Within HSE06-D3(BJ)//r2SCAN+rVV10, the etch step CH2F2(g) → CH2 (on 2 O) + 2 F (each on 1 Ti), with the surface's Ti-O and Ti-O parted (CH2F2 breaking its C-F bond) on bare anatase TiO2(001) surface (in-plane supercell area: 1.28 nm2) (remark: not checked against measurements; the surface is metastable, as it has a lower form) is found to have a barrier height measured from the adsorbed state of 0.66 eV, an ETS relative to the separated reactants of 0.09 eV, a reverse activation barrier, Ea,rev of 4.59 eV and an effective activation energy Ea,eff (largest uphill climb from any state to a later one) of 0.66 eV. Within r2SCAN+rVV10, the reaction H(g) + SiH2Cl* → SiH2* + HCl(g) (abstraction by a radical) at a surface Si atom on 4H-SiC(11-20), otherwise H-terminated (H on an adjacent C, 1.07 nm² surface cell) (remark: the reference surface relaxed to a lower form) is found to have a ZPE contribution to the adsorption energy of the precursor state before reaction of 0.01 eV and a ZPE contribution to the overall reaction energy, with reactants and products both at infinite separation of 0.08 eV. Within r2SCAN meta-GGA, zinc diffusing by the vacancy mechanism in ruthenium monosilicide in Pm-3m, no. 221 (on the Ru sublattice, in a pair with one Ru vacancy) (remark: not checked against measurements; an upper bound; activation energies built on it missed their lab check) is found to have an Em (3D) of 3.80 eV and an energy of the highest solute–vacancy exchange transition state above the lowest-energy solute–vacancy pair of 1.14 eV. Within HSE06 on r2SCAN geometries, an O atom (bonded to 3 In and 1 Ga; 3.64 Å from the defect) at an O vacancy holding two H (charge +2; as one H on metal and a hydroxyl; the missing O was bonded to 2 In and 2 Ga; nearest metals Ga at 1.9 Å, In at 2.2 Å, In at 2.3 Å, Ga at 3.3 Å and Ga at 3.5 Å) in amorphous indium-gallium oxide (2:1 In:Ga) (remark: such values missed their lab check; a learned potential made the glass) is found to have a C_Q(¹⁷O) of 1.50 MHz. Within optB88-vdW on rev-vdW-DF2 geometries, an ordered monolayer of the alcohol C4H10O (R-OH → RO* + ½ H2, R = butyl) on Rh(111) (clean surface) (5.36 molecules/nm², 1 per cell) (remark: not checked against measurements; noisy by about 0.05 eV) is found to have a Φ_bare of 5.46 eV. Interstitial P in zinc-blende InP in F-43m (net spin 0 μB at charge +3 and 1 μB at charge +2) was studied in HISS (remark: one charge is never the lowest (negative U); such values missed their lab check), where its vertical transition energy for radiative electron capture, initial charge state +3 equals 0.49 eV and its vertical optical ionization energy, hole to the valence band, initial charge state +3 equals 1.24 eV. Ga on Zr's site next to Hf on Zr's site in monoclinic ZrO2 in P21/c (charge 0, spin 1/2, about C1 symmetry, nucleus: O with 1 Ga at 2.17 Å and 2 Zr at 2.28 to 2.29 Å, with the most spin) was studied in DD-PBE0 on HSE06 geometries (remark: a lower, rearranged state exists), where its isotropic ¹⁷O hyperfine constant A_iso equals -44.6 MHz, its ¹⁷O anisotropic HFCC A_aniso (A∥ = A_iso + 2A_aniso) equals -127 MHz, its oxygen-17 quadrupole coupling constant (QCC) equals -14.3 MHz and its net spin within the atom's Voronoi cell equals 0.872 electrons. A Ga atom (bonded to 3 Cl, and to O of the surface) of intact adsorbed GaCl3 on amorphous HfO2 surface at a coverage of 6.7 OH per nm² (at a coverage of 0.84/nm²) was studied in PBEsol ΔSCF on r2SCAN+rVV10 geometries (remark: its lab check passed, but had no case like this; one small patch, and a learned potential made the glass; its calibration, in a metal, may not carry over; a bond of the surface opens), where its Ga 2p3/2 binding energy (referenced to the vacuum level of the adsorbate-free surface, calibrated to one measured line) equals 1122.88 eV. Within PBEsol ΔSCF on r2SCAN+rVV10 geometries, an N atom (in C2CoNO3; bonded to O and Co) of the adsorbed product of the step Co(CO)3(NO) → Co(CO)2(NO)* + CO on (0001) surface of β-Si3N4 with NH2 and NH coverages of 6.0 and 6.0 nm⁻² (at a coverage of 0.67/nm²) (remark: its lab check passed, but had no case like this; the product may have lower forms; less sure, as electrons probably drifted into a level that the hole pulls down) is found to have a N 1s binding energy (referenced to the vacuum level of the adsorbate-free surface, calibrated to one measured line) of 405.31 eV and a XPS chemical shift of N 1s from the substrate component of 4.76 eV. An O atom (bonded to 2 In and 2 Ga; 3.97 Å from the defect) at interstitial H (charge -1; as a hydroxyl; nearest metals In at 2.5 Å, In at 2.6 Å, Ga at 2.6 Å, In at 2.6 Å and In at 2.8 Å) in amorphous In-Ga-Zn oxide (In:Ga:Zn = 3:2:1) was studied in r2SCAN meta-GGA (remark: not checked against measurements; a learned potential made the glass; it may ionize in a larger cell; metals trap two of the electrons, and in HSE06 such forms are almost never as stable as charge +1; without the cell's charged background, about 0.2 eV higher per unit of positive charge; with the core hole its sign may differ), where its initial-state ΔBE(O 1s) vs. the O mean in the defect-free film equals 0.39 eV and its initial-state ΔBE(O 1s) vs. the same atom without the defect equals 0.10 eV. Within B3LYP-D4/C-PCM, the second intermediate in the aqueous cleavage of the Si-N bond of Si(CH3)(NH2)2-NHSiH3 (a cluster model of SiCN) by two HF (3 further explicit waters, etchant at 1 mol/L, its parts already together, associative path; at this point: adduct) is found to have a distance between the central Si and the leaving N of 1.722 Å, a new Si–F bond length of 1.741 Å and a ∠(new bond, bond to LG) of 90 °. An O atom (bonded to 1 In, 1 Ga and 1 Zn; 2.85 Å from the defect) at an O vacancy (charge 0; the missing O was bonded to 2 Ga and 1 Zn; nearest metals Ga at 1.5 Å, Zn at 1.8 Å, In at 2.5 Å, Ga at 3.0 Å and Zn at 3.2 Å) in amorphous mixed oxide of indium, gallium and zinc in the atomic proportions 2:3:1 was studied in LAK on r2SCAN geometries (remark: such values missed their lab check; a learned potential made the glass), where its C_Q(¹⁷O) equals 5.38 MHz. Within HSE06 hybrid DFT, the tin-copper pair (Sn_Si–Cu_i) in silicon (spin magnetic moments of 0 and 1 μB in charge states +1 and 0, respectively) (remark: depends on the cell's size; such values missed their lab check) is found to have an E(q = +1, Req of q = 0) − E(q = +1, Req of q = +1) of 0.01 eV, a S (q = +1, from the q = 0 geometry) of 0.25, an effective vibrational quantum ħΩ at charge +1 along the generalized coordinate Q between charge states +1 and 0 of 31 meV, an E(q = 0, Req of q = +1) − E(q = 0, Req of q = 0) of 0.01 eV, a S (q = 0, from the q = +1 geometry) of 0.24 and an effective vibrational quantum ħΩ at charge 0 along the generalized coordinate Q between charge states +1 and 0 of 31 meV. Within r2SCAN+rVV10, an MFM capacitor at V = 0 (film: Pca21 ZrO2 (111), both electrodes: Ru (0001)) (6 cation planes thick, hcp Ru strained to fit the film, abrupt single-domain model, polarization counted from cubic fluorite, with 1/2 O removed and 1/2 N added for each outermost cation at its top interface, polarized toward the top interface) (remark: not checked against measurements) is found to have an out-of-plane electric field in the film (negative when opposite to the polarization) of -1.0 MV/cm. Within optB88-vdW on rev-vdW-DF2 geometries, an ordered monolayer of the sulfonic acid C10H5F17O3S (R-SO3H → RSO3* + H*, R = 1H,1H,2H,2H-perfluorodecyl, H* on a surface anion) on bare MgO(100) (2.84 molecules per nm², 1 per cell) (remark: this kind of calculation missed its lab check; such changes were mostly too negative) is found to have a vacuum level shift ΔE_vac on coating, excluding band bending of 1.84 eV. Within a mean-field microkinetic model on optB88-vdW//rev-vdW-DF2 (worse than guessing on published processes), thermal ALD of ZrSi2 on Si-terminated ZrSi2(021) (axes c < a < b) from Zr(N(CH3)2)3Cp, then SiH4, then H2 (doses: 10 Pa for 2 s then 100 Pa for 10 s then 100 Pa for 10 s, with 5 s purges) (remark: this model missed its lab check; the model has no sink for the precursor's carbon, so any that stays limits growth; no growth of ZrSi2, with solid ZrN favoured; that may be false, as this functional puts deposition too far uphill) is found to have a net growth per cycle of silicon at a deposition temperature of 100 °C of 0.00 atoms/nm² and a net growth per cycle of zirconium at a deposition temperature of 100 °C of 0.00 atoms/nm². Within DFT (PBEsol), planar-constrained hexagonal h-AlN with 8.33% of the cations replaced by In and 8.33% by Y (fully relaxed, single Al40In4Y4N48 SQS) (remark: not checked against measurements) is found to have an a lattice parameter of 3.392 Å and a lattice constant c of 4.326 Å. an unsupported (101) nanosheet comprising 8 cationic layers of orthorhombic Pca21-Hf0.5Zr0.5O2 ([001] polar axis, Hf and Zr on alternating atomic planes, NH3 adsorbed on both surfaces at 3 per 37 Å² each) was studied in r2SCAN on r2SCAN+rVV10 geometries (remark: not checked against measurements; it may have no barrier to the lower form; some molecules are loosely bound and turn easily; sensitive to the arrangement of H; only metastable), where its vacuum level on the side the polarization points toward minus that on the opposite side equals -1.09 eV. Within r2SCAN meta-GGA, the germanium-germanium pair (Ge_La–Ge_La) in A-type lanthanum oxide (charge -2, on the O site with 4 La at 2.37 to 2.45 Å, atom: Ge with 3 O at 1.83 to 2.10 Å, part of the defect) is found to have a ground-state q_Bader(Ge) of 1.22 e. an individual Ni adatom on Mo(110) at +3% (tensile) in-plane biaxial strain was studied in r2SCAN+rVV10, where its shortest interatomic distance to Mo at the top of the lowest hopping barrier equals 2.32 Å, its vertical distance above the clean surface's outermost atom at the saddle of the minimum-barrier hop equals 1.75 Å, its net Bader charge at the saddle point of the lowest-energy hopping path equals -0.39 e and its absolute Hirshfeld spin moment of the adatom at the saddle point of the easiest hop equals 0.00 μB. Within rev-vdW-DF2, AlH3(N(CH3)3) on the Cl-covered Ru(0001) surface (5.9 Cl nm⁻²) (periodic surface cell of 1.02 square nanometres) is found to have a minimum bond length from adsorbed-species aluminum to surface ruthenium of 2.47 Å, a minimum bond length from adsorbed-species hydrogen to surface ruthenium of 1.70 Å, an Al–N bond length in the adsorbate of 1.99 Å, a C–N bond length in the adsorbate of 1.49 Å and a length of the longest Al-H bond within the adsorbed species of 1.87 Å. Within r2SCAN on HSE06 geometries, Nb on Ga's site in β-Ga2O3 in C2/m (charge +1, spin 1/2, on the Ga site with 6 O at a mean 2.00 Å, about Cs symmetry, nucleus: Ga with 4 O at 1.82 to 1.90 Å, 3.38 Å from the atom with the most spin) (remark: the isotropic part lacks core polarization; in a test radical the isotropic part was over 25% off the all-electron value) is found to have an A_iso(⁶⁹Ga) of 9.89 MHz and a b(⁶⁹Ga) (axial hf term, A∥ = a + 2b) of 0.54 MHz. A Zn atom (bonded to 4 O; 2.54 Å from the defect) at interstitial H (charge -1; as a hydroxyl; nearest metals In at 2.5 Å, In at 2.5 Å, Zn at 2.5 Å, In at 2.8 Å and In at 3.0 Å) in amorphous mixed oxide of indium, gallium and zinc in the atomic proportions 4:1:1 was studied in HSE06 on r2SCAN geometries (remark: such values missed their lab check; a learned potential made the glass; metals trap two of the electrons, and in HSE06 such forms are almost never as stable as charge +1; includes a lasting rearrangement of the glass), where its electric quadrupole interaction constant C_Q(⁶⁷Zn) equals -22.8 MHz. Within rev-vdW-DF2, an ordered monolayer of the amine C10H6F17N (R-NH2 → RNH2*, R = 1H,1H,2H,2H-perfluorodecyl) on bare WC(0001), ending in W (2.28 molecules/nm², 1 per cell) (remark: this kind of calculation missed its lab check; such tilts were far too large) is found to have a chain tilt with respect to the substrate normal of 55 °.